First-principles data

We ran r2SCAN meta-GGA on Sn-119 Mossbauer data on intermetallic La4PdSn (space group P2_1/m) and found that its Mössbauer quadrupole splitting of tin is -0.32 mm/s, its principal EFG component Vzz at the Sn site is 3.74 ×10²¹ V/m² and its η of the EFG at Sn is 0.47.